DFT results

According to r2SCAN, the hafnium nickel silicide HfNiSi (space group No. 62) has a calculated density of 10.18 g cm⁻³, a decomposition energy ΔE_d (compound minus competing phases) of -45 meV atom⁻¹, a cohesive energy per atom of 6.14 eV atom⁻¹ and an electronic DOS g(E_F) of 0.12 per eV per atom.
At the diffusion Monte Carlo on cohesion (with LDA's fixed nodes, against r2SCAN) level, CaBe2As2 (space group P-3m1) shows a change in cohesive energy on going from DFT to diffusion QMC of -0.25 eV atom⁻¹.